Simulation summary

DFT-HSE06 run on amorphous indium gallium zinc oxide (In:Ga:Zn = 2:1:3 in atomic ratio) with interstitial hydrogen, 162-atom sample no. 1 (remark: a learned potential made the glass; the activation energy is too high, to judge by measurements) finished: long-range migration barrier from the lowest-energy site, charge state +1 = 1.35 eV
DFT-HSE06 run on amorphous indium gallium zinc oxide (In:Ga:Zn = 2:2:1 in atomic ratio) with interstitial hydrogen, 168-atom sample no. 7 (remark: a learned potential made the glass; the activation energy is too high, to judge by measurements) finished: long-range migration barrier from the lowest-energy site, charge state +1 = 1.12 eV
DFT-r2SCAN run on interstitial H in non-crystalline In-W oxide of metal ratio In:W = 5:1, 165-atom sample no. 5 (remark: a learned potential made the glass; the activation energy is too high, to judge by measurements on In-Ga-Zn oxides) finished: long-range migration barrier from the lowest-energy site, charge state +1 = 1.04 eV